compound & symmetry & case & method & remark & result \\
\hline
In12 La4 Pt1 & Im-3m & - & r2SCAN & - & theoretical density 8.01 g/cm^3; decomposition energy (negative if stable) 3 meV/atom; atomisation energy per atom 3.60 eV per atom; electronic DOS g(EF) 0.24 per eV per atom \\
La1 Nd1 Se3 & Pnma & - & HSE06 & 4f levels left out & calculated energy gap 1.2 eV \\
Mg2Ag6In & P42/mnm & - & r2SCAN & - & bulk elastic modulus 85 GPa \\
Mg1 Ni1 Te2 & P-3m1 & - & r2SCAN & - & calculated energy gap 0.3 eV \\
B1 Li2 Pd3 & P4332 & (110) slab & r2SCAN & - & work function φ 3.6 eV \\
Cu1 S3 Sc1 Sr1 & Cmcm & - & Boltzmann equation in the hybrid HSE06 & - & κC/(κP + κC) at 300 K (phonon BTE, HSE06) 7.85 %; max-to-min anisotropy ratio of the phonon thermal conductivity at 300 K from HSE06 BTE calculations 2.15; smallest principal value of the HSE06 BTE lattice thermal conductivity tensor at 300 K 1.80 W/m·K; mean frequency-normalised phonon linewidth at 300 K from HSE06 Boltzmann transport 2.79 %; Tr(κph)/3 at 300 K at the HSE06 level 2.52 W/m·K \\
ThBiSb & P4/nmm & - & r²SCAN, for the best-conducting or the mean polarisation & above a zero of ε1 at 1.65 eV that is too damped to count & lowest plasmon energy ħω_p (highest-conductivity or averaged polarization) 15.24 eV \\
Pd6Se & Pnma & - & r²SCAN+rVV10 & - & net spin moment 0.0 μB per atom \\
Mn2 Pd5 Zn1 & Cmmm & - & PBEsol & - & electron-phonon resistivity at 300 K along the direction of highest conductivity 4.56 uOhm cm; average phonon-limited current spin polarization 61 %; magnitude of the mean spin polarization P of the phonon-limited conductivity 61 %; maximum current spin polarization in any direction (electron–phonon scattering only) 64 % \\
Y2AlGe3 & Pnma & (201) surface & r2SCAN & - & work function φ 4.1 eV \\
Ba1 Pd1 Si2 & Pmmn & - & r2SCAN & - & enthalpy of formation -0.6 eV per atom \\
Li7 O16 W5 & P1 & - & r²SCAN+U+rVV10 & - & V/N 10 Å^3/atom \\